Calculated properties

PBEsol run on KHI2 (I4/mcm) finished: V/N = 33.4 Å³ per atom
PBEsol run on CdZnSe2 (I-42d), neutral point defect Zn_Cd, 32-atom supercell, referenced to the pure elements finished: formation enthalpy = -0.10 eV